| Compound | Symmetry | System | Functional | Remark | Result |
|---|---|---|---|---|---|
| C15 V2Zr | Fd-3m, #227 | - | DFT (r2SCAN) | - | near-Fermi-level density of states (DOS, window half-width ≈ 0.2 eV) 2.079 states/eV per atom |
| Ge3Ni2Ru2Si | Pm, #6 | fixed Co2Ni2SiGe3 cell | DFT-PBEsol | - | near-Fermi-level density of states (DOS, window half-width ≈ 0.2 eV) 0.294 states/eV per atom |
| ordered RuGe0.5Si0.5 | P4/mmm, #123 | biaxial ε_∥ = +2%, (110) plane | DFT-PBE | - | near-Fermi-level density of states (DOS, window half-width ≈ 0.2 eV) 0.178 states/eV per atom; mean Fermi velocity ⟨v_F⟩ 7.457 10⁵ m/s; strain energy per atom 9.943 meV/atom; mean in-plane stress (negative in compression) 5.478 GPa |
| BiBrCd2 | R-3m, #166 | at a pressure of 2 GPa | DFT (LDA) | - | near-Fermi-level density of states (DOS, window half-width ≈ 0.2 eV) 0.316 states/eV per atom; mean Fermi velocity ⟨v_F⟩ 7.868 10⁵ m/s |
| CHf4N4Zr | Imm2, #44 | under biaxial strain of -2.4% in the (001) plane, other dimensions fixed | DFT-PBEsol | - | near-Fermi-level density of states (DOS, window half-width ≈ 0.2 eV) 0.266 states/eV per atom; strain energy per atom 30.43 meV/atom; mean in-plane stress (negative in compression) -18.25 GPa |
| TiSi (titanium monosilicide) | Fm-3m, #225 | - | DFT-PBEsol | - | near-Fermi-level density of states (DOS, window half-width ≈ 0.2 eV) 0.301 states/eV per atom; mean Fermi velocity ⟨v_F⟩ 3.503 10⁵ m/s; ΔE (vs. Cmmm phase) 132.8 meV/atom |
| Ti4TeS3 | P-6m2 | - | DFT-PBE | - | near-Fermi-level density of states (DOS, window half-width ≈ 0.2 eV) 0.626 states/eV per atom |
| SbTe4 | P4/mcc, #124 | - | DFT (LDA) | doubtful | near-Fermi-level density of states (DOS, window half-width ≈ 0.2 eV) 0.430 states/eV per atom |
| AlInNSb | P3m1, #156 | - | DFT (r2SCAN) | - | near-Fermi-level density of states (DOS, window half-width ≈ 0.2 eV) 0.190 states/eV per atom |
| 1T-chromium diselenide | - | - | vdW-DF-cx | - | near-Fermi-level density of states (DOS, window half-width ≈ 0.2 eV) 0.565 states/eV per atom; mean Fermi velocity ⟨v_F⟩ 3.826 10⁵ m/s; spin polarization near the Fermi level 69.16 %; largest atomic spin magnetic moment 2.476 Bohr magnetons |
| CoFeMnNi | Pmmm, #47 | fixed FeCoPtNi cell | LDA (VWN) | - | near-Fermi-level density of states (DOS, window half-width ≈ 0.2 eV) 1.807 states/eV per atom; spin polarization near the Fermi level 11.94 %; largest atomic spin magnetic moment 2.258 Bohr magnetons |
| Ni3Pd2RuSi3 | Amm2, #38 | biaxial ε_∥ = +3%, (001) plane | revPBE | - | near-Fermi-level density of states (DOS, window half-width ≈ 0.2 eV) 0.567 states/eV per atom; strain energy per atom 17.18 meV/atom; mean in-plane stress (negative in compression) 6.569 GPa |
| Au2CdPdZn4 | R-3m, #166 | - | DFT-PBEsol | - | near-Fermi-level density of states (DOS, window half-width ≈ 0.2 eV) 0.263 states/eV per atom |
| CrMnP2 | P-3m1, #164 | fixed MnVP2 cell | DFT-PBE | - | near-Fermi-level density of states (DOS, window half-width ≈ 0.2 eV) 0.680 states/eV per atom; mean Fermi velocity ⟨v_F⟩ 2.641 10⁵ m/s; spin polarization near the Fermi level -3.02 %; largest atomic spin magnetic moment 1.820 Bohr magnetons |
| Ag2CuAl | P3m1 | at 5 GPa | DFT (r2SCAN) | - | near-Fermi-level density of states (DOS, window half-width ≈ 0.2 eV) 0.183 states/eV per atom |
| WTiO4 | Cmmm | - | DFT-PBE | - | near-Fermi-level density of states (DOS, window half-width ≈ 0.2 eV) 0.594 states/eV per atom |
| In4NP3 | P-43m, #215 | - | DFT (r2SCAN) | doubtful | near-Fermi-level density of states (DOS, window half-width ≈ 0.2 eV) 0.014 states/eV per atom |
| CuMg4Se5 | I4/mmm, #139 | biaxial ε_∥ = -0.75%, (001) plane | DFT-PBEsol | - | near-Fermi-level density of states (DOS, window half-width ≈ 0.2 eV) 0.311 states/eV per atom; strain energy per atom 0.999 meV/atom; mean in-plane stress (negative in compression) -1.134 GPa |
| Hg3STe2 | P-3m1, #164 | - | DFT-PBEsol | doubtful | near-Fermi-level density of states (DOS, window half-width ≈ 0.2 eV) 0.456 states/eV per atom |
| AsCd2F | R-3m, #166 | at a pressure of 10 GPa | DFT (r2SCAN) | - | near-Fermi-level density of states (DOS, window half-width ≈ 0.2 eV) 0.019 states/eV per atom |
| Al2C2Cr2MoNb | P3m1, #156 | - | rSCAN | - | near-Fermi-level density of states (DOS, window half-width ≈ 0.2 eV) 0.534 states/eV per atom |
| TiSSe | - | sheet, on the lattice of MoSSe | DFT-PBEsol | - | near-Fermi-level density of states (DOS, window half-width ≈ 0.2 eV) 0.448 states/eV per atom |
| ordered Hf0.75Zr0.25N | R-3m, #166 | biaxial ε_∥ = +3%, (10-10) plane | DFT-PBE | - | near-Fermi-level density of states (DOS, window half-width ≈ 0.2 eV) 0.305 states/eV per atom; mean in-plane stress (negative in compression) 13.54 GPa |
| Al (aluminum) | R-3c, #167 | - | DFT (r2SCAN) | - | near-Fermi-level density of states (DOS, window half-width ≈ 0.2 eV) 0.391 states/eV per atom |